Calculated properties

compound	symmetry	system	method	remark	result
three-coordinated Si defect (2 × N, 1 × O neighbors) near the interface of Si(001) with Si2N2O	-	3.4 Å into the amorphous Si2N2O from interface 2, total charge +1, reaction: Si-H + H on an anion → bare Si + H2	r2SCAN	one path at one site in one model; the bonds that change differ from those named; not checked against measurements	reverse barrier 0.73 eV
Al atom inserted into amorphous Ta50Si20N30	-	seeded in the largest open-volume sites and relaxed, site-averaged	RPBE on r2SCAN geometries	not checked against measurements; a learned potential made the glass	solution energy (against bulk Al) 0.63 eV
HfSiO4	I41/amd	vacancy of O next to a vacancy of Si, charge -1, spin 1/2, about C1 symmetry, nucleus: Hf with 8 O at 1.92 to 2.37 Å, 4.48 Å from the atom with the most spin	PBEsol on HSE06 geometries	this charge is never the stable one; the isotropic part lacks core polarization	isotropic ¹⁷⁷Hf hyperfine coupling a 15.0 MHz; axial ¹⁷⁷Hf hyperfine coupling b (A∥ = a + 2b) 1.98 MHz
monoclinic ZrO2	P2_1/c	defect pair of a substitutional Mg impurity at the Zr site and a substitutional C impurity at the O site (Mg_Zr–C_O), +2 charge state, on the oxygen site with 3 zirconium neighbors between 2.05 and 2.16 Å	r2SCAN	-	Bader charge of O (one atom 1.5 Å from the defect's centre) -1.32 e; Bader charge of O (one atom 1.7 Å from the defect's centre) -1.31 e; Bader charge of O (one atom 2.3 Å from the defect's centre) -1.40 e; Bader charge of O (one atom 2.7 Å from the defect's centre) -1.40 e; Bader charge of Zr (mean over 2 atoms 3.0 Å from the defect's centre) 2.62 e; Bader charge of O (one atom 3.0 Å from the defect's centre) -1.38 e
thermal ALD of Ir on Ir(111) from Ir(MeCp)(chd), then O3	-	doses: 10 Pa for 2 s then 100 Pa for 10 s, with 5 s purges, chd: 1,3-cyclohexadiene	a mean-field microkinetic model on rev-vdW-DF2 (worse than guessing on published processes)	this model missed its lab check; the model has no sink for the precursor's carbon, so any that stays limits growth; saturation is unsure, as dense layers rebuild the surface; rests on which adsorbates are assumed to crowd each other; the precursor may go on decomposing, so the real window may end far lower; the film may be impure; near this end, may be a numerical spike	lowest temperature of the ALD window (scanned from 50 to 400 °C) 175 °C
pseudomorphically strained Re thin film on an adsorbate-free cubic TaN(100) substrate	-	-	RPBE	the same calculation in r2SCAN+rVV10 missed its lab check on wetting; depends on the slab's thickness, as the crystal is unstable; includes a change of the substrate itself; a soft, vacancy-free slab, unlike the real crystal; the slab's layers can slide, which moves energies by 0.2 eV	energy per atom to add monolayer 1 from the unstrained bulk metal (negative if it wets) 1.76 eV; change in surface energy from the first monolayer, against the bulk metal 2.93 J/m²; binding energy per atom of the first monolayer against free atoms (positive if bound) 5.29 eV
B2 AgCd	-	r2SCAN-relaxed structure	r2SCAN	the lattice has imaginary phonons at 295 K in one or more functionals	product ρλ of resistivity and mean free path (constant mean free path) 9.08 ×10⁻¹⁶ Ω m²
gas-phase reaction Al(Me-amd)(CH3)2 → Al(CH3NC(CH2)NCH3)(CH3) + CH4	-	Me-amd: N,N'-dimethylacetamidinate	r2SCAN+rVV10//PBE0-D3(BJ)	the same calculation in ωB97M-V missed its lab check on main-group barriers	activation enthalpy at 298 K (one step) 233.2 kJ/mol
clean InN(11-20)	-	reaction Zn (adatom) + In (top layer) → Zn (top layer) + In (adatom) (an adatom's exchange into the top layer), 1.40 nm² cell	transition-state theory on rev-vdW-DF2//r2SCAN+rVV10	not checked against measurements	log10 of the rate constant of crossing the barrier in s⁻¹ (400 °C) 3.7; log10 of the rate constant of crossing the barrier in s⁻¹ (550 °C) 5.3; log10 of the rate constant of crossing the barrier in s⁻¹ (700 °C) 6.5
non-crystalline HfO2 with 6.7 surface OH groups per square nanometer	-	reaction O-H* + HfI4 → O-HfI3* + HI at a full inhibitor layer of trimethoxy(propyl)silane (bound by Si(nPr)(OMe)3 + H* → SiC5H13O2* + CH4O; 2.5 per nm²), 1.19 nm² surface unit cell	HSE06-D3(BJ)//r2SCAN+rVV10	not checked against measurements; an unconfirmed saddle; one patch of a glass that a learned potential made	transition-state energy (relative to the separated reactants) -0.17 eV; activation barrier (from the adsorbed state) 0.61 eV; shift of the transition-state energy by the inhibitor (inhibited less uninhibited surface, each at its best site) 2.44 eV
amorphous InGaZnO4	-	O atom (bonded to 3 Ga; 2.80 Å from the defect) at an O vacancy (charge 0; the missing O was bonded to 2 In, 1 Ga and 1 Zn; nearest metals Ga at 1.4 Å, In at 2.0 Å, Zn at 2.5 Å, In at 2.7 Å and Zn at 3.2 Å)	r2SCAN	such values missed their lab check; a learned potential made the glass	quadrupole coupling C_Q of ¹⁷O 5.08 MHz; field-gradient asymmetry η 0.46
gaseous AlCl(NHtBu)⁺	-	rearranged, cation of: (tert-butylamido)chloroaluminium	ωB97M-V//ωB97X-D3(BJ)	-	ground-state spin multiplicity 1
antipolar Pbca HfO2 co-doped with 6.25% Al and 6.25% Sc on the cation sublattice and charge-compensated by 3.12% vacancies on the O sublattice	-	relaxed lattice parameters and positions (zero stress), one Hf28Al2Sc2O62 SQS, no configurational averaging	PBEsol	not checked against measurements	energy relative to the polar Pca21 phase -5.6 meV per formula unit
clean Si(111)-2×2 with adatoms	-	band of the wag of SiH2 bonded to two Si (one mode per cell) at the reacting site after the step Si2H6(g) → Si2H5* + H* (at an adatom and the nearest rest atom (bare Si and bare Si)), 1.5 nm² supercell	rev-vdW-DF2	the product may have lower forms	harmonic wavenumber 669 cm-1
interstitial O in amorphous In-Ga-Zn-O with an In:Ga:Zn atomic ratio of 10:1:1	-	local structure when q = 0: peroxide unit, one O bound to Ga/In at 1.87/2.24 Å, the other to In/In at 2.21/2.30 Å	HSE06 (relaxed in HSE06)	a learned potential made the glass; not checked against measurements, and a related check on crystals missed; the RPA puts such levels lower in energy; one site in one model	transition level below conduction band (0/-2) 0.34 eV
hydrolysis of the Ge–Te bond in the GeTe cluster model GeH2(OH)-TeGeH3 by H2O in aqueous solution	-	pure water, 3 explicit water molecules added, direct reaction, no adduct formed	ωB97M-V/SMD//B3LYP-D4	this method missed its lab check	gas-phase electronic part of the Gibbs energy barrier at 25 °C 41.2 kJ/mol; continuum solvation part of the Gibbs energy barrier at 25 °C -20.4 kJ/mol; zero-point part of the Gibbs energy barrier at 25 °C 1.1 kJ/mol; thermal enthalpy part of the Gibbs energy barrier at 25 °C -1.7 kJ/mol; entropic (-TΔS) part of the Gibbs energy barrier at 25 °C 47.5 kJ/mol